Calculated properties

As_N (site 3 of 3) in Mg3MoN4 [Pmn21] (1 in every 16 substituted) was studied in TASK, where its calculated widest gap near the Fermi level equals 2.776 eV and its calculated gap between filled and empty levels equals 2.776 eV. La4Pd3Rh [Cm] was studied in MACE-MPA-0 (machine-learned potential), where its volume equals 25 Å³/atom. YPdAs [P4/nmm] was studied in r2SCAN meta-GGA, where its density of states within about 0.4 eV of the Fermi level equals 0.102 states/eV per atom. The (10-10) surface of FeGa2Al6 [P-62m] (12.1 Å film) was studied in MS-B86bl, where its density of states within about 0.2 eV of the Fermi level equals 0.327 states/eV per atom, its spin polarisation near the Fermi level equals 1.54 % and its largest spin moment on one atom equals 1.040 μB. Within r2SCAN meta-GGA, Mn_Pd (10-fold site) in Pd5S2 [P-1] (1 in every 20 substituted) is found to have a spin polarisation near the Fermi level of 1.65 %, a net spin moment of the cell of 4.39 μB and a largest spin moment on one atom of 4.100 μB. Neutral Si_Mg in Mg2IrSi2 [P4/mbm] (40 atoms per supercell) was studied in OFR2, where its density of states within about 0.4 eV of the Fermi level equals 0.195 states/eV per atom. Within r2SCAN+D3(BJ)-ATM, Ca5Au2 [C2/c] is found to have a density of states within about 0.4 eV of the Fermi level of 0.777 states/eV per atom. Within GGA-PBEsol, Ga3Al2P4Sb [R3m] is found to have a lowest optical phonon at the zone centre (negative if imaginary) of 39.87 cm⁻¹. Te_S in tavorite-type LiFeSO4F (1 in every 4 substituted) was studied in SOGGA (remark: doubtful: the moment doesn't fit the electron count, so bands are partly filled on this k-mesh), where its net spin moment of the cell equals 0.646 μB and its largest spin moment on one atom equals 3.817 μB. S_Se (site 2 of 8) in V9Se8 [P1] (1 in every 16 substituted) was studied in r2SCAN meta-GGA, where its density of states within about 0.4 eV of the Fermi level equals 0.603 states/eV per atom. Within GGA-PBEsol, neutral Va_Pt in Ir3PtAl4 [P4/mmm] (32 atoms per supercell) is found to have a density of states within about 0.4 eV of the Fermi level of 0.223 states/eV per atom. Sn substituting for P (next to 4 In) in In2Al3P5 [I-4m2] (1 in 25) was studied in r2SCAN+D3(BJ)-ATM, where its net spin moment of the cell equals 1 μB and its largest spin moment on one atom equals 0.163 μB. the (100) NaLiTe surface [P4/nmm] (9.0-Å-thick slab) was studied in r2SCAN meta-GGA, where its electron affinity equals 2.1 eV. AgInSe2 [R-3m] was studied in r2SCAN meta-GGA, where its density of states within about 0.4 eV of the Fermi level equals 0.303 states/eV per atom. An isolated sheet of Nb2AgF12 [P-1] (1-layer) was studied in r2SCAN+D3(BJ), where its mean distance to the nearest neighbour equals 1.917 Å, its height between the outermost atoms equals 7.787 Å, its lattice constant a equals 5.006 Å and its lattice constant b equals 5.467 Å. Within GGA-PBEsol, a thin (100)-oriented layer of BaZn2InSn (thickness ≈ 9 Å, indices referred to the ordered cell, Ag substituted for the outermost In) is found to have a density of states within about 0.2 eV of the Fermi level of 0.433 states/eV per atom. Within rev-vdW-DF2, Hf2MoPtSi2 [Pmc21] (remark: doubtful: it includes the strain energy of another functional's geometry) is found to have a formation energy of -0.8 eV/atom. Pt4Pd5Ge4 [I4/m] was studied in GGA-PBEsol, where its density of states within about 0.4 eV of the Fermi level equals 0.340 states/eV per atom, its shear modulus (Hill average) equals 47.80 GPa, its Young's modulus (Hill average) equals 132.1 GPa, its elastic constant C11 equals 220.6 GPa, its elastic constant C12 equals 151.4 GPa and its elastic constant C13 equals 168.4 GPa. Within HSE06 hybrid DFT, the (010) Cs2Al2P2S surface [C2/m] (9.9-Å-thick slab) is found to have a calculated band gap of 2.3 eV. A sheet of CrAlSe3 [Cmc21] (1 layer) was studied in rVV10, where its formation energy equals -0.6 eV/atom. Within GGA-PBEsol, the (010) surface of Ni2Zr3Ge4 [C2/m] (4.0 Å film) is found to have a density of states within about 0.2 eV of the Fermi level of 0.356 states/eV per atom. Within SevenNet-0 (machine-learned potential), MoPt3Cu2 [P4/mmm] is found to have a lowest optical phonon at the zone centre (negative if imaginary) of 42.81 cm⁻¹. the (100) Sc3SeS2 surface [Immm] (5.5-Å-thick slab) was studied in GGA-PBEsol, where its density of states within about 0.2 eV of the Fermi level equals 0.589 states/eV per atom. NaLiNiO2 [P3m1] was studied in TASK, where its magnetic moment equals 0.4 μB/atom.